Simulation summary

r2SCAN run on Al diffusion along the coincidence interface of Ru(0001) with Si-terminated 3C-SiC(111), 4:3 coincidence cell, rotation angle 30°, SiC strained by 1.4% and 1.4% (remark: this method missed its lab check; an idealized interface) finished: migration barrier of the pair of substitutional Al and a vacancy on Ru sites (along [2-1-10]) = 1.91 eV, migration barrier of the pair of substitutional Al and a vacancy on Ru sites (along [01-10]) = 1.91 eV